Computed values

low-density non-crystalline InGaZnO4 (mass density 5.24 g/cm³), Zn atom (bonded to 4 O at 1.88 to 2.17 Å), pristine structure from quench run 7 by HSE06 on r²SCAN geometries (remark: such values missed their lab check; a learned potential made the glass) → quadrupole coupling C_Q of ⁶⁷Zn -25.5 MHz